| Compound | Symmetry | System | Theory | Remark | Result |
|---|---|---|---|---|---|
| Co₄ZnSi₃ | No. 146 | (0001) biaxial strain, ε = -2.4% | SevenNet-l3i5 (machine-learned potential) | - | strain energy Es 14.01 meV atom⁻¹; average of the two in-plane principal stresses (tension taken as positive) -8.486 GPa |
| chalcopyrite AgInSe₂ | - | +1% (110) biaxial strain, out-of-plane dimension fixed | DFT-PBEsol | - | strain energy Es 1.938 meV atom⁻¹; average of the two in-plane principal stresses (tension taken as positive) 1.149 GPa |
| ScRhCoSi₂ | No. 5 | +0.5% strain applied along the [100] axis | PET-OMat-S (machine-learned potential) | - | strain energy Es 0.282 meV atom⁻¹; uniaxial stress (+ tensile, − compressive) 1.202 GPa |
| Ni₄SiGe₃ | No. 6 | +3% (010) biaxial strain, out-of-plane dimension fixed | DFT (LDA) | doubtful | strain energy Es 24.89 meV atom⁻¹ |
| orthorhombic SrCuO₂ | - | [010] axis strained by +2%, remaining dimensions unchanged | MACE-MPA-0 (machine-learned potential) | - | strain energy Es 2.684 meV atom⁻¹; uniaxial stress (+ tensile, − compressive) 3.062 GPa |
| Sn₂Si₅C | No. 82 | (001) biaxial strain, ε = +2.4% | vdW-DF-cx | - | strain energy Es 9.352 meV atom⁻¹; average of the two in-plane principal stresses (tension taken as positive) 2.963 GPa |
| Li₆PO₅I | No. 216 | (001) biaxial strain, ε = +2% | MACE-MPA-0 (machine-learned potential) | - | strain energy Es 3.416 meV atom⁻¹; average of the two in-plane principal stresses (tension taken as positive) 2.210 GPa |
| Ba₃SrTaNbO₉ | No. 156 | (0001) biaxial strain, ε = +3% | DFT-PBEsol | doubtful: two programs disagree under PBEsol | strain energy Es 14.28 meV atom⁻¹ |
| HfZrZn₂Ga₄ | No. 139 | (110) biaxial strain, ε = -0.5% | PET-OMat-S (machine-learned potential) | - | strain energy Es 0.553 meV atom⁻¹; average of the two in-plane principal stresses (tension taken as positive) -1.046 GPa |
| Fe₃Si₂ | No. 166 | (0001) biaxial strain, ε = -1.5% | PET-OMat-S (machine-learned potential) | - | strain energy Es 7.989 meV atom⁻¹; average of the two in-plane principal stresses (tension taken as positive) -7.072 GPa |
| 2H-GaAs | - | (112̄0) biaxial strain, ε = +1.5% | PET-OMAD-S (machine-learned potential) | - | strain energy Es 4.383 meV atom⁻¹; average of the two in-plane principal stresses (tension taken as positive) 2.005 GPa |
| Cs4CdSc2Cl12 | R-3m | +3.38% shear strain between [11-20] and [1-100] | PET-MAD-S 1.6 (machine-learned potential) | - | strain energy Es 1.432 meV atom⁻¹; shear stress 0.445 GPa |
| MnFe6Co | P4/mmm | +0.75% uniaxial strain along [001] | SevenNet-l3i5 (machine-learned potential) | - | strain energy Es 0.068 meV atom⁻¹; uniaxial stress (+ tensile, − compressive) 0.232 GPa |
| VCrFe₄Pt₁₈ | No. 139 | -2.4% (001) biaxial strain, out-of-plane dimension fixed | PET-OMat-S (machine-learned potential) | not the ground state | strain energy Es 21.58 meV atom⁻¹; average of the two in-plane principal stresses (tension taken as positive) -8.709 GPa |
| cubic perovskite BaNbO3 | Pm-3m | +1% biaxial strain in the (110) plane | PET-OMAD-S (machine-learned potential) | - | strain energy Es 2.630 meV atom⁻¹; average of the two in-plane principal stresses (tension taken as positive) 3.055 GPa |
| Na₂BaSrB₂O₆ | No. 8 | (100) biaxial strain, ε = +2% | DFT-PBEsol | - | strain energy Es 3.820 meV atom⁻¹; average of the two in-plane principal stresses (tension taken as positive) 2.566 GPa |
| PtCo₂CuRuAl₅ | No. 8 | [010] axis strained by +3%, remaining dimensions unchanged | SevenNet-l3i5 (machine-learned potential) | - | strain energy Es 8.685 meV atom⁻¹; uniaxial stress (+ tensile, − compressive) 6.374 GPa |
| Ga₂Al₆N₄Sb₃As | No. 8 | +1.5% strain applied along the [010] axis | PET-OMAD-S (machine-learned potential) | - | strain energy Es 1.789 meV atom⁻¹; uniaxial stress (+ tensile, − compressive) 2.172 GPa |
| RbAgBr₃ | No. 87 | +3% strain applied along the [100] axis | PET-MAD-S 1.6 (machine-learned potential) | - | strain energy Es 1.036 meV atom⁻¹; uniaxial stress (+ tensile, − compressive) 0.378 GPa |
| UIrGa₅ | No. 123 | [100] axis strained by +1.5%, remaining dimensions unchanged | SevenNet-0 (machine-learned potential) | - | strain energy Es 1.980 meV atom⁻¹; uniaxial stress (+ tensile, − compressive) 2.277 GPa |
| Cd₆S₂SeTe₃ | No. 156 | (101̄0) biaxial strain, ε = -0.8% | SOGGA11 | - | strain energy Es 1.259 meV atom⁻¹; average of the two in-plane principal stresses (tension taken as positive) -0.486 GPa |
| Pb5CdSe3Te3 | P3m1 | -4.5% biaxial strain in the (11-20) plane | DFT-PBEsol | doubtful: two programs disagree under PBEsol | strain energy Es 34.35 meV atom⁻¹ |
| Cs₂Sr₂PAs | No. 99 | -2.25% (001) biaxial strain, out-of-plane dimension fixed | rMS-RPBEl | - | strain energy Es 5.961 meV atom⁻¹; average of the two in-plane principal stresses (tension taken as positive) -0.978 GPa |
| NaZrPO₅ | No. 15 | +3.6% (001) biaxial strain, out-of-plane dimension fixed | MACE-MPA-0 (machine-learned potential) | - | strain energy Es 20.50 meV atom⁻¹; average of the two in-plane principal stresses (tension taken as positive) 6.498 GPa |
| C14H12N2O4 | P-1 | -1.6% biaxial strain in the (001) plane | PET-OMAD-S+D3(BJ) (machine-learned potential) | - | strain energy Es 0.226 meV atom⁻¹; average of the two in-plane principal stresses (tension taken as positive) -0.198 GPa |
| Ba₄NiAgO₈ | No. 65 | +2% strain applied along the [100] axis | PET-OMat-S (machine-learned potential) | - | strain energy Es 2.180 meV atom⁻¹; uniaxial stress (+ tensile, − compressive) 2.106 GPa |
| Sc2InGaO6 | R3 | +1.5% uniaxial strain along [11-20], other dimensions held | MACE-MPA-0 (machine-learned potential) | - | strain energy Es 2.299 meV atom⁻¹; uniaxial stress (+ tensile, − compressive) 4.107 GPa |
| CuGa₄AlTe₈ | No. 111 | [001] axis strained by +3%, remaining dimensions unchanged | PET-OMat-S (machine-learned potential) | - | strain energy Es 3.810 meV atom⁻¹; uniaxial stress (+ tensile, − compressive) 1.282 GPa |
| MgGeN2 | R-3m | +1% uniaxial strain along [1-100], other dimensions held | WC | - | strain energy Es 1.323 meV atom⁻¹; uniaxial stress (+ tensile, − compressive) 4.308 GPa |
| AgCu2I4 | P-42m | +2% biaxial strain in the (110) plane, other dimensions held | MACE-MPA-0 (machine-learned potential) | - | strain energy Es 3.274 meV atom⁻¹; average of the two in-plane principal stresses (tension taken as positive) 0.736 GPa |
| Ba₂Ag₄CuGe₃ | No. 115 | (001) biaxial strain, ε = +1% | DFT-PBEsol | - | strain energy Es 1.199 meV atom⁻¹; average of the two in-plane principal stresses (tension taken as positive) 0.891 GPa |
| VPtGa | No. 63 | [010] axis strained by -4.5%, remaining dimensions unchanged | MACE-MPA-0 (machine-learned potential) | - | strain energy Es 30.29 meV atom⁻¹; uniaxial stress (+ tensile, − compressive) -16.18 GPa |